We ran a mean-field microkinetic model on optB88-vdW//rev-vdW-DF2 (worse than guessing on published processes) on Mo3Si growth on the Si-terminated Mo3Si(110) surface by thermal ALD with sequential pulses of Mo(N(CH3)2)4, SiHCl3 and finally H2 (doses: 10 Pa for 2 s then 100 Pa for 10 s then 100 Pa for 10 s, with 5 s purges) (remark: this model missed its lab check; growth from the precursor alone may be false; the model has no sink for the precursor's carbon, so any that stays limits growth; some by-products' volatility is assumed; saturation is unsure, as dense layers rebuild the surface; self-limited growth, off the film's composition; the precursor alone deposits more if its residues can form a compound; growth that counts as self-limited may still rise with the dose) and found that its net Mo atom uptake per ALD cycle at 300 °C is 8.1 atoms/nm², its net Si atom uptake per ALD cycle at 300 °C is 16 atoms/nm², its net Mo atom uptake per ALD cycle at 400 °C is 4.0 atoms/nm² and its net Si atom uptake per ALD cycle at 400 °C is 6.6 atoms/nm².

When Mo deposition on the (110) face of Mo via thermal ALD half-cycles of Mo(acac)3 and CH3OH (doses: 10 Pa for 2 s then 100 Pa for 10 s, with 5 s purges, acac: acetylacetonate) is calculated with a mean-field microkinetic model on RPBE//rev-vdW-DF2 (worse than guessing on published processes) (remark: this model missed its lab check; the precursor already loosens a ligand as it lands; the model has no sink for the precursor's carbon, so any that stays limits growth; no growth of Mo, with solid C favoured; that may be false, as this functional puts deposition too far uphill), the net Mo atom uptake per ALD cycle at 200 °C is 0.00 atoms/nm² and the net Mo atom uptake per ALD cycle at 300 °C is 0.00 atoms/nm².

We ran a mean-field microkinetic model on optB88-vdW//rev-vdW-DF2 (worse than guessing on published processes) on thermal ALD of MoSi2 on Si-terminated tetragonal MoSi2(112) from MoI4, then SiH4, then H2 (doses: 10 Pa for 2 s then 100 Pa for 10 s then 100 Pa for 10 s, with 5 s purges) (remark: this model missed its lab check; growth from the precursor alone may be false; saturation is unsure, as dense layers rebuild the surface; unlimited, CVD-like growth from an endless supply of gas, with solid MoI2 favoured; the amount may depend on the film's assumed reach) and found that its net Mo atom uptake per ALD cycle at 400 °C is 25 atoms/nm² and its net Si atom uptake per ALD cycle at 400 °C is 51 atoms/nm².